Relaxed structures from a DFT study of Ga on Ge's site next to P on Ge's site in Ge (Fd-3m)

They can include metastable forms and reference structures, such as a clean host or a free molecule. Learned potentials proposed many of the starting structures, and made any amorphous part.

A periodic cell (GaGe254P), relaxed in HSE06:
256
Lattice="-11.372 11.372 11.372 11.372 -11.372 11.372 11.372 11.372 -11.372" pbc="T T T"
Ge 8.527 8.528 -8.526
Ge 8.532 14.188 -8.518
Ge 7.106 7.106 -7.105
Ge 12.792 7.112 -7.111
Ge 9.953 9.957 -7.113
Ge 7.098 12.793 -7.096
Ge 8.528 5.685 -5.684
Ge 14.211 5.687 -5.688
Ge 5.683 8.526 -5.683
Ge 11.369 8.532 -5.689
Ge 8.527 11.369 -5.685
Ge 5.68 14.212 -5.679
Ge 7.107 4.263 -4.264
Ge 12.791 4.265 -4.264
Ge 4.263 7.102 -4.259
Ge 9.95 7.109 -4.265
Ge 7.106 9.948 -4.263
Ge 4.258 12.792 -4.259
Ge 14.213 2.843 -2.842
Ge 5.684 5.681 -2.838
Ge 11.369 5.685 -2.842
Ge 17.045 5.689 -2.846
Ge 8.528 8.527 -2.842
Ge 5.678 11.363 -2.842
Ge 2.84 14.215 -2.84
Ge 8.527 14.212 -2.844
Ge 7.104 1.422 -1.421
Ge 12.792 1.422 -1.419
Ge 18.502 1.429 -1.393
Ge 4.257 4.263 -1.42
Ge 9.948 4.263 -1.42
Ge 15.633 4.263 -1.42
Ge 1.413 7.085 -1.393
Ge 7.107 7.107 -1.42
Ge 12.791 7.108 -1.422
Ge 4.254 9.938 -1.419
Ge 9.95 9.951 -1.422
Ge 1.421 12.794 -1.419
Ge 7.103 12.789 -1.422
Ge 4.264 15.637 -1.421
Ge 1.421 18.482 -1.421
Ge 2.825 0.017 -0.018
Ge 8.527 0 0
Ge 14.215 -0.001 0.001
Ge 19.904 -0.011 0.027
Ge 5.681 2.842 0.001
Ge 11.37 2.841 0.002
Ge 17.052 2.84 0.003
Ge 2.853 5.682 0.027
Ge 8.528 5.687 0.004
Ge 14.213 5.685 0
Ge 0.002 8.534 0.003
Ge 5.692 8.534 0.003
Ge 11.371 8.529 0.001
Ge 2.843 11.372 0.001
Ge 8.531 11.374 0
Ge 0.002 14.217 0.002
Ge 5.685 14.214 -0.001
Ge 2.842 17.06 0
Ge 0 19.906 0.001
Ge 1.417 -1.407 1.418
Ge 7.102 -1.418 1.421
Ge 12.793 -1.424 1.423
Ge 4.249 1.425 1.418
Ge 9.948 1.418 1.425
Ge 15.634 1.416 1.427
Ge 18.502 4.236 1.414
Ge 1.395 4.269 1.396
Ge 7.104 4.264 1.422
Ge 12.792 4.262 1.421
Ge -1.394 7.085 1.414
Ge 4.275 7.117 1.423
Ge 9.949 7.111 1.426
Ge 1.426 9.952 1.427
Ge 7.112 9.956 1.423
Ge -1.419 12.794 1.421
Ge 4.266 12.794 1.423
Ge 1.424 15.638 1.425
Ge -1.422 18.482 1.422
Ge 2.837 -2.835 2.837
Ge 8.527 -2.84 2.84
Ge 14.213 -2.846 2.846
Ge -0.019 0.018 2.826
Ge 5.677 0.006 2.837
Ge 11.371 -0.004 2.847
Ge 17.058 -0.004 2.847
Ge 8.527 2.843 2.843
Ge 14.215 2.842 2.844
Ge 2.825 2.861 2.826
Ge 5.686 5.687 2.846
Ge 11.371 5.683 2.841
Ge 2.847 8.528 2.847
Ge 0.001 11.372 2.844
Ge 5.688 11.373 2.846
Ge -2.841 14.215 2.841
Ge 2.847 14.215 2.847
Ge -0.001 17.06 2.843
Ge 0.026 5.682 2.854
Ge 8.529 8.537 2.852
Ge 7.101 -4.259 4.258
Ge 12.791 -4.269 4.267
Ge 4.26 -1.417 4.261
Ge 9.947 -1.427 4.271
Ge 15.634 -1.424 4.267
Ge 1.417 1.425 4.25
Ge 7.102 1.423 4.262
Ge 12.793 1.42 4.267
Ge -1.42 4.263 4.258
Ge 4.258 4.262 4.258
Ge 9.949 4.264 4.265
Ge 15.648 4.262 4.255
Ge -4.26 7.102 4.264
Ge 1.422 7.117 4.276
Ge 7.109 7.109 4.267
Ge 12.795 7.102 4.259
Ge -1.419 9.938 4.255
Ge 4.266 9.952 4.267
Ge 9.953 9.96 4.277
Ge -4.26 12.792 4.259
Ge 1.423 12.794 4.267
Ge 7.111 12.795 4.267
Ge -1.422 15.637 4.265
Ge 4.27 15.639 4.271
Ge 14.197 -5.688 5.706
Ge 11.373 -2.851 5.694
Ge 5.681 -2.839 5.682
Ge 2.836 0.006 5.678
Ge 8.527 0.004 5.684
Ge 14.213 -0.003 5.689
Ge 0 2.842 5.682
Ge 5.682 2.846 5.683
Ge 11.372 2.844 5.686
Ge -2.838 5.681 5.685
Ge 2.845 5.687 5.687
Ge 8.529 5.686 5.688
Ge 14.223 5.685 5.678
Ge -5.684 8.526 5.683
Ge 0.002 8.534 5.693
Ge 5.688 8.532 5.689
Ge 11.374 8.522 5.681
Ge -2.842 11.363 5.678
Ge 2.845 11.373 5.689
Ge 8.53 11.389 5.706
Ge -5.679 14.212 5.681
Ge -0.001 14.214 5.686
Ge 5.693 14.213 5.694
Ge 7.11 -7.088 7.111
Ge 4.257 -4.259 7.102
Ge 9.931 -4.268 7.111
Ge 1.42 -1.418 7.103
Ge 7.102 -1.415 7.102
Ge 12.791 -1.424 7.112
Ge -1.422 1.422 7.105
Ge 4.261 1.423 7.103
Ge 9.949 1.423 7.108
Ge -4.264 4.264 7.108
Ge 1.421 4.264 7.105
Ge 7.106 4.264 7.107
Ge 12.797 4.265 7.104
Ge -7.106 7.106 7.107
Ge -1.421 7.107 7.108
Ge 4.266 7.109 7.109
Ge 9.951 7.107 7.109
Ge -4.264 9.948 7.107
Ge 12.794 9.939 7.098
Ge 1.423 9.956 7.113
Ge 7.112 9.951 7.113
Ge -7.097 12.792 7.098
Ge -1.423 12.789 7.104
Ge 4.267 12.795 7.112
Ge 8.548 -8.491 8.549
Ge 11.334 -5.706 8.549
Ge 14.197 -2.863 8.53
Ge 2.839 -2.84 8.528
Ge 8.525 -2.831 8.526
Ge -0.001 0 8.527
Ge 5.683 0.004 8.528
Ge 11.371 0.002 8.53
Ge 2.842 2.843 8.527
Ge 8.529 2.845 8.53
Ge -5.685 5.685 8.529
Ge 0.003 5.687 8.528
Ge 5.687 5.686 8.53
Ge 11.375 5.687 8.528
Ge -8.527 8.528 8.528
Ge -2.843 8.527 8.529
Ge 2.851 8.537 8.53
Ge 8.534 8.531 8.535
Ge -5.686 11.369 8.528
Ge -0.001 11.374 8.532
Ge 5.705 11.389 8.53
Ge -8.519 14.188 8.533
Ge -2.844 14.212 8.528
Ge 12.767 -9.925 9.946
P 9.935 -7.093 9.935
Ge 7.11 -4.268 9.931
Ge 4.27 -1.427 9.948
Ge 1.424 1.418 9.949
Ge 7.107 1.423 9.95
Ge -1.421 4.263 9.949
Ge 4.264 4.264 9.95
Ge 9.951 -1.419 9.952
Ge 9.951 4.266 9.952
Ge -4.266 7.109 9.951
Ge 1.425 7.111 9.95
Ge 7.108 7.107 9.952
Ge -7.114 9.957 9.954
Ge -1.423 9.951 9.951
Ge 4.276 9.96 9.953
Ge 9.952 9.957 9.952
Ga 11.344 -8.501 11.344
Ge 8.548 -5.706 11.334
Ge 5.694 -2.851 11.374
Ge 2.847 -0.004 11.372
Ge 8.529 0.002 11.372
Ge 0.002 2.841 11.371
Ge 5.685 2.844 11.373
Ge -2.843 5.686 11.37
Ge 2.84 5.683 11.372
Ge 8.527 5.687 11.376
Ge -5.69 8.532 11.37
Ge 0 8.529 11.371
Ge 5.68 8.522 11.375
Ge 9.945 -9.924 12.768
Ge 4.267 -4.269 12.792
Ge 1.423 -1.424 12.793
Ge 7.111 -1.424 12.792
Ge -1.419 1.422 12.793
Ge 4.266 1.42 12.793
Ge -4.265 4.265 12.792
Ge 1.421 4.262 12.793
Ge 7.103 4.265 12.798
Ge -7.111 7.112 12.793
Ge -1.423 7.108 12.792
Ge 4.259 7.102 12.795
Ge 7.098 9.939 12.795
Ge 5.705 -5.688 14.198
Ge 8.53 -2.863 14.198
Ge 2.846 -2.846 14.214
Ge 0.001 -0.001 14.216
Ge 5.688 -0.003 14.214
Ge -2.843 2.843 14.213
Ge 2.843 2.842 14.216
Ge -5.689 5.687 14.212
Ge -0.001 5.686 14.213
Ge 5.678 5.685 14.224
Ge 4.266 -1.424 15.635
Ge 1.426 1.416 15.635
Ge -1.421 4.263 15.634
Ge 4.254 4.262 15.649
Ge -2.847 5.69 17.046
Ge 2.847 -0.004 17.059
Ge 0.002 2.841 17.053
Ge -1.394 1.429 18.502
Ge 1.413 4.236 18.502
Ge 0.026 -0.011 19.905

A periodic cell (GaGe254P), relaxed in r2SCAN:
256
Lattice="-11.352 11.352 11.352 11.352 -11.352 11.352 11.352 11.352 -11.352" pbc="T T T"
Ge 8.512 8.514 -8.511
Ge 8.517 14.164 -8.504
Ge 7.093 7.094 -7.093
Ge 12.769 7.1 -7.098
Ge 9.935 9.94 -7.101
Ge 7.085 12.77 -7.084
Ge 8.512 5.675 -5.674
Ge 14.185 5.678 -5.678
Ge 5.672 8.511 -5.673
Ge 11.348 8.517 -5.679
Ge 8.512 11.349 -5.675
Ge 5.67 14.187 -5.669
Ge 7.094 4.256 -4.256
Ge 12.768 4.258 -4.257
Ge 4.255 7.09 -4.252
Ge 9.932 7.097 -4.258
Ge 15.601 7.1 -4.262
Ge 7.092 9.931 -4.255
Ge 4.25 12.77 -4.252
Ge 14.187 2.839 -2.837
Ge 5.673 5.671 -2.833
Ge 11.349 5.676 -2.837
Ge 17.015 5.68 -2.841
Ge 8.512 8.513 -2.837
Ge 5.667 11.344 -2.837
Ge 2.835 14.191 -2.835
Ge 8.512 14.187 -2.839
Ge 7.091 1.419 -1.419
Ge 12.769 1.42 -1.416
Ge 18.467 1.426 -1.391
Ge 4.249 4.256 -1.417
Ge 9.93 4.256 -1.418
Ge 15.605 4.256 -1.418
Ge 1.411 7.073 -1.391
Ge 7.094 7.094 -1.418
Ge 12.768 7.095 -1.42
Ge 4.246 9.921 -1.416
Ge 9.932 9.933 -1.42
Ge 1.417 12.772 -1.416
Ge 7.09 12.767 -1.419
Ge 4.255 15.61 -1.418
Ge 1.417 18.45 -1.419
Ge 2.818 0.018 -0.018
Ge 8.511 0.001 0
Ge 14.189 0 0.001
Ge 19.869 -0.009 0.027
Ge 5.67 2.837 0.001
Ge 11.349 2.836 0.002
Ge 17.021 2.836 0.003
Ge 2.846 5.671 0.027
Ge 8.512 5.677 0.003
Ge 14.187 5.676 0
Ge 0.001 8.52 0.003
Ge 5.681 8.519 0.003
Ge 11.35 8.514 0.001
Ge 2.837 11.352 0.001
Ge 8.515 11.354 0
Ge 0.001 14.192 0.002
Ge 5.674 14.19 -0.001
Ge 2.836 17.03 0
Ge -0.001 19.871 0.001
Ge 1.414 -1.404 1.415
Ge 7.089 -1.416 1.418
Ge 12.769 -1.421 1.421
Ge 4.241 1.423 1.415
Ge 9.93 1.416 1.422
Ge 15.606 1.414 1.424
Ge 18.467 4.229 1.413
Ge 1.39 4.259 1.391
Ge 7.091 4.257 1.419
Ge 12.769 4.255 1.419
Ge -1.392 7.073 1.412
Ge 4.266 7.104 1.42
Ge 9.931 7.099 1.423
Ge 15.61 7.091 1.418
Ge 1.423 9.935 1.424
Ge 7.098 9.938 1.421
Ge -1.418 12.772 1.419
Ge 4.258 12.772 1.421
Ge 1.421 15.611 1.422
Ge -1.42 18.45 1.419
Ge 2.831 -2.83 2.832
Ge 8.511 -2.835 2.835
Ge 14.187 -2.84 2.841
Ge -0.019 0.018 2.82
Ge 5.667 0.006 2.832
Ge 11.351 -0.004 2.842
Ge 17.027 -0.004 2.842
Ge 8.511 2.839 2.838
Ge 14.189 2.837 2.839
Ge 2.819 2.856 2.82
Ge 0.025 5.671 2.848
Ge 5.675 5.677 2.841
Ge 11.35 5.674 2.836
Ge 2.841 8.514 2.842
Ge 8.513 8.522 2.847
Ge 0 11.352 2.839
Ge 5.677 11.354 2.841
Ge -2.837 14.191 2.836
Ge 2.841 14.19 2.842
Ge -0.002 17.03 2.838
Ge 1.414 1.423 4.243
Ge 15.62 4.254 4.248
Ge -1.417 9.921 4.248
Ge 7.088 -4.252 4.251
Ge 12.768 -4.261 4.259
Ge 4.252 -1.415 4.253
Ge 9.929 -1.425 4.263
Ge 15.606 -1.421 4.26
Ge 7.089 1.42 4.254
Ge 12.769 1.418 4.259
Ge -1.419 4.256 4.25
Ge 4.249 4.254 4.251
Ge 9.931 4.257 4.257
Ge -4.254 7.09 4.257
Ge 1.418 7.104 4.268
Ge 7.095 7.096 4.259
Ge 12.771 7.09 4.252
Ge 4.258 9.935 4.26
Ge 9.935 9.943 4.269
Ge -4.253 12.77 4.252
Ge 1.419 12.772 4.259
Ge 7.098 12.773 4.26
Ge -1.42 15.61 4.257
Ge 4.262 15.612 4.263
Ge 14.172 -5.677 5.695
Ge 5.671 -2.834 5.672
Ge 11.353 -2.846 5.684
Ge 2.831 0.006 5.668
Ge 8.511 0.004 5.673
Ge 14.187 -0.003 5.679
Ge -0.001 2.837 5.672
Ge 5.671 2.841 5.673
Ge 11.351 2.839 5.676
Ge -2.834 5.671 5.675
Ge 2.839 5.677 5.676
Ge 8.513 5.677 5.678
Ge 14.197 5.675 5.669
Ge -5.675 8.512 5.674
Ge 0.002 8.519 5.683
Ge 5.677 8.517 5.679
Ge 11.354 8.507 5.672
Ge -2.839 11.344 5.669
Ge 2.839 11.354 5.679
Ge 8.514 11.369 5.695
Ge -5.671 14.187 5.672
Ge -0.002 14.19 5.676
Ge 5.683 14.188 5.685
Ge 7.097 -7.076 7.099
Ge 9.913 -4.26 7.098
Ge 1.417 -1.416 7.091
Ge 7.088 -1.412 7.09
Ge 12.768 -1.421 7.099
Ge -1.42 1.419 7.093
Ge 4.252 1.42 7.091
Ge 9.931 1.421 7.095
Ge -4.258 4.256 7.095
Ge 1.417 4.257 7.093
Ge 7.092 4.257 7.094
Ge 12.774 4.258 7.092
Ge -7.094 7.094 7.094
Ge -1.42 7.095 7.095
Ge 4.258 7.096 7.097
Ge 9.932 7.095 7.096
Ge -4.257 9.931 7.094
Ge 1.419 9.938 7.1
Ge 7.098 9.934 7.1
Ge 12.77 9.922 7.087
Ge -7.086 12.77 7.087
Ge -1.421 12.767 7.092
Ge 4.258 12.773 7.099
Ge 8.531 -8.478 8.533
Ge 11.316 -5.694 8.533
Ge 14.172 -2.857 8.515
Ge 2.833 -2.835 8.513
Ge 8.509 -2.826 8.511
Ge -0.002 0 8.512
Ge 5.672 0.004 8.513
Ge 11.35 0.002 8.515
Ge 2.836 2.839 8.512
Ge 8.513 2.84 8.514
Ge -5.676 5.675 8.514
Ge 0.002 5.677 8.513
Ge 5.676 5.677 8.515
Ge 11.354 5.677 8.513
Ge -8.512 8.514 8.513
Ge -2.839 8.513 8.514
Ge 2.845 8.522 8.515
Ge 8.518 8.516 8.519
Ge -5.677 11.349 8.513
Ge -0.002 11.354 8.517
Ge 5.694 11.369 8.515
Ge -8.506 14.163 8.519
Ge -2.84 14.187 8.513
Ge 12.741 -9.905 9.932
P 9.921 -7.084 9.923
Ge 7.097 -4.26 9.915
Ge 4.262 -1.425 9.931
Ge 9.933 -1.416 9.934
Ge 1.421 1.416 9.931
Ge 7.093 1.421 9.932
Ge -1.419 4.256 9.932
Ge 4.255 4.257 9.932
Ge 9.933 4.259 9.934
Ge -4.26 7.097 9.934
Ge 1.422 7.099 9.932
Ge 7.094 7.095 9.934
Ge -7.103 9.94 9.936
Ge -1.421 9.933 9.934
Ge 4.268 9.943 9.936
Ge 9.933 9.94 9.935
Ga 11.325 -8.488 11.327
Ge 8.531 -5.694 11.317
Ge -5.681 8.517 11.35
Ge 5.683 -2.846 11.355
Ge 2.841 -0.004 11.352
Ge 8.513 0.002 11.352
Ge 0.001 2.836 11.351
Ge 5.674 2.839 11.353
Ge -2.839 5.676 11.35
Ge 2.835 5.674 11.352
Ge 8.511 5.677 11.355
Ge -0.001 8.514 11.351
Ge 5.67 8.507 11.355
Ge 9.93 -9.905 12.743
Ge 1.419 -1.421 12.771
Ge 7.098 -1.421 12.769
Ge -1.418 1.42 12.77
Ge 4.258 1.417 12.771
Ge -4.259 4.258 12.77
Ge 1.417 4.255 12.77
Ge 7.09 4.258 12.775
Ge -7.1 7.1 12.77
Ge -1.421 7.095 12.77
Ge 4.25 7.09 12.773
Ge 7.085 9.922 12.772
Ge 5.694 -5.677 14.174
Ge 8.514 -2.857 14.174
Ge 2.839 -2.84 14.189
Ge 0 0 14.19
Ge 5.677 -0.003 14.189
Ge -2.839 2.839 14.188
Ge 2.837 2.837 14.191
Ge -5.68 5.678 14.187
Ge -0.002 5.676 14.188
Ge 5.667 5.675 14.198
Ge 4.258 -1.421 15.607
Ge 1.423 1.414 15.608
Ge -1.419 4.256 15.607
Ge 4.246 4.254 15.621
Ge 2.84 -0.004 17.029
Ge 0.001 2.836 17.023
Ge -2.843 5.68 17.016
Ge -1.392 1.426 18.469
Ge 1.411 4.229 18.469
Ge 0.025 -0.009 19.871
